With RPBE//rev-vdW-DF2, we obtain for the surface step Al(CH3)3(ads) → Al(CH3)2(ads) + CH3(ads) on Al/Ir-terminated IrAl(110) with a preadsorbed F coverage of 9.8 nm⁻² (simulation cell of 1.02 nm² in the surface plane) (remark: the layer has a lower arrangement that the search missed; the surface itself rearranges; the layer rearranges into a higher form than its reference, and a lower one may exist; the search may have missed a lower arrangement of the layer; may include a further rebuilding of the surface; the clean surface was searched harder than the layer; an earlier saddle may be higher; the clean surface's value is doubtful; it binds differently on the clean surface) an ETS(covered) − ETS(clean), both relative to the gas phase of 0.00 eV.